Crystal & experiment & Theory & Barrier height for holes going from the film to the substrate [eV] \\
\hline
F-43m GaAs(110) on F-43m ZnSe(110) & the interface of GaAs with ZnSe: valence band offset = 1 eV (GaAs's edge is the higher, approximate, Zn-rich growth conditions) & r²SCAN+rVV10 & 0.86 \\